Compound, Space group, Functional, Result
Sr2AlGaSi2H2, Pm, DFT (r2SCAN), mass per unit volume 3.619 g/cc; mean nearest-neighbour distance 2.103 angstrom; mean nearest-neighbour distance of Al 1.735 angstrom; mean nearest-neighbour distance of Ga 1.741 angstrom
Si4GeC3, P-43m, DFT (PBEsol), mass per unit volume 3.618 g/cc; mean nearest-neighbour distance 1.994 angstrom; length of lattice vector a 4.664 angstrom; mean bond length at the Ge site for 4-fold coordination 2.214 angstrom; mean bond length at the C site for 4-fold coordination 1.963 angstrom
LaLuY2N3F3, Pm, DFT (PBE), mass per unit volume 6.236 g/cc; mean nearest-neighbour distance 2.294 angstrom; length of lattice vector a 6.119 angstrom; cell length b 3.645 angstrom; cell parameter along the c axis 7.059 angstrom; conventional unit cell angle β 92.41 °
Mo3TiC3N, P3m1, DFT (PBEsol), mass per unit volume 7.882 g/cc; mean nearest-neighbour distance 2.151 angstrom; length of lattice vector a 2.892 angstrom; cell parameter along the c axis 11.22 angstrom; mean bond length at the N site for 6-fold coordination 2.191 angstrom; mean bond length at the C site for 6-fold coordination 2.178 angstrom
HfSnSi2O8, P-1, DFT (PBE), mass per unit volume 6.573 g/cc; mean nearest-neighbour distance 1.833 angstrom; length of lattice vector a 4.588 angstrom; cell length b 5.331 angstrom; cell parameter along the c axis 5.341 angstrom; mean bond length at the Si site for 6-fold coordination 1.836 angstrom
Ru3TiAl2, P-3m1, DFT (PBEsol), mass per unit volume 8.308 g/cc; mean nearest-neighbour distance 2.576 angstrom; length of lattice vector a 4.257 angstrom; cell parameter along the c axis 5.158 angstrom; mean bond length at the Al site for 8-fold coordination 2.593 angstrom; mean bond length at the Ti site for 8-fold coordination 2.608 angstrom
Ag3Ca3AsP2, P-62c, DFT (PBEsol), mass per unit volume 5.463 g/cc; mean nearest-neighbour distance 2.732 angstrom; length of lattice vector a 6.987 angstrom; cell parameter along the c axis 8.349 angstrom; mean bond length at the P site for 9-fold coordination 2.811 angstrom; mean bond length at the As site for 9-fold coordination 2.887 angstrom
VNbW2O8, Cmm2, DFT (PBE), mass per unit volume 7.875 g/cc; mean nearest-neighbour distance 1.965 angstrom; length of lattice vector a 6.825 angstrom; cell length b 6.896 angstrom; cell parameter along the c axis 5.731 angstrom; mean bond length at the Nb site for 6-fold coordination 2.087 angstrom
ordered Sc0.75Al0.25N, C2/m, DFT (PBEsol), mass per unit volume 4.285 g/cc; mean nearest-neighbour distance 2.154 angstrom; length of lattice vector a 20.33 angstrom; cell length b 3.098 angstrom; cell parameter along the c axis 5.387 angstrom; conventional unit cell angle β 95.35 °
Ta4Nb4C5P3, Cm, DFT (PBE), mass per unit volume 9.666 g/cc; mean nearest-neighbour distance 2.302 angstrom; length of lattice vector a 12.67 angstrom; cell length b 6.183 angstrom; cell parameter along the c axis 6.308 angstrom; conventional unit cell angle β 119.7 °
ordered Sn0.25Si0.75, I-42d, DFT (PBE), mass per unit volume 4.519 g/cc; mean nearest-neighbour distance 2.576 angstrom; length of lattice vector a 7.232 angstrom; cell parameter along the c axis 5.703 angstrom; mean bond length at the Sn site for 6-fold coordination 2.838 angstrom; mean bond length at the Si site for 6-fold coordination 2.696 angstrom
Mg2SnSiN4, Pc, DFT (PBEsol), mass per unit volume 4.271 g/cc; mean nearest-neighbour distance 1.869 angstrom; length of lattice vector a 5.248 angstrom; cell length b 5.604 angstrom; cell parameter along the c axis 8.454 angstrom; conventional unit cell angle β 128.2 °